Simulation summary

r²SCAN predicts that SrIr4P3 (#123) has a per-atom electron population of the occupied Ir(5d) states of 7.9, a normalized first moment of the occupied Ir 5d projected density of states about E_F of -3.78 eV, a per-atom electron population of the occupied P(3p) states of 3.6 and a normalized first moment of the occupied P 3p projected density of states about E_F of -5.63 eV.

r²SCAN gives SrPdGa2 (#166) a ħω_p of 5.20 eV, an rms electron group velocity at E_F of 6.57 ×10⁵ m/s, a ρλ of 13.4 ×10⁻¹⁶ Ω m², an ω_p,min of 2.63 eV, a largest intraband plasma frequency of 6.09 eV and a product of bulk resistivity and mean free path (ρ_0λ) along the optimal axis of 10.3 ×10⁻¹⁶ Ω m².

r²SCAN predicts that Y2CmN3 (#164) has a reflectivity for light of wavelength 450 nm of 25 %, a reflectivity for light of wavelength 550 nm of 26 %, a reflectivity for light of wavelength 633 nm of 27 % and a reflectivity for light of wavelength 650 nm of 27 %.

r²SCAN gives Sc2Ni2Ge (#15) a density of states at the Fermi level of 0.59 per eV per atom.

r2SCAN+rVV10 predicts that CsRb3Na2I6 (#12) has an average QTAIM charge of Cs of 0.78 e, an average QTAIM charge of Rb of 0.82 e, an average QTAIM charge of Na of 0.88 e and an average QTAIM charge of I of -0.84 e.

r²SCAN predicts that Ca2MgPt4Si3 (#115) has an unscreened free-electron (Drude) plasma energy of 4.45 eV, a minimum Drude plasma frequency over polarization directions of 3.34 eV, a lowest plasmon frequency of 16.82 eV, a localised surface plasmon Q factor (−ε_1/ε_2) for 633 nm light of 0.73, an α_s (opaque sample) of 37 % and a T_lum (film thickness 10 nm) of 39 %.

r²SCAN predicts that Zr2V3Pt (#194) has a calculated band gap of 0.0 eV.

r²SCAN gives Nb4AuIn (#65) a reflectivity for light of wavelength 450 nm of 52 %, a reflectivity for light of wavelength 550 nm of 53 %, a reflectivity for light of wavelength 633 nm of 57 % and a reflectivity for light of wavelength 650 nm of 59 %.